| Formula | Case | Theory | Remark | Result |
|---|---|---|---|---|
| wurtzite AlN | interstitial carbon, net charge -2 e | r2SCAN | - | Al Bader charge (one atom, 2.9 Å from the defect center) 2.39 e; average Bader charge of 2 N atoms 3.1 Å from the defect center -2.41 e; average Bader charge of 2 N atoms 3.2 Å from the defect center -2.40 e; average Bader charge of 2 Al atoms 3.4 Å from the defect center 2.40 e |
| α-Al2O3 | pair made of interstitial hydrogen and oxygen-site fluorine, charge 0, atom: Al with 1 H at 1.73 Å, 5 O at 1.85 to 2.11 Å and 1 F at 2.16 Å, 1.7 Å from the defect | r2SCAN | - | net Bader charge on Al in the ground state 2.49 e; Al Bader charge variation ΔQ with respect to the perfect lattice -0.02 e |
| bare RuAl(110) | surface Al atom (bonded to 6 Ru and 4 Al, and to Cl and W of the adsorbate; level with the adsorbate-free surface's top heavy atom) beside reacted WOCl4 (split into Cl3OW (on Al and Ru) and Cl (on Al and Ru)), coverage 1.00 per nm² | r²SCAN on r²SCAN+rVV10 geometries | other products may be lower | Al Bader charge (ground state) 1.96 e; Q_Bader of Al (final state, incl. core-hole charge) 0.60 e |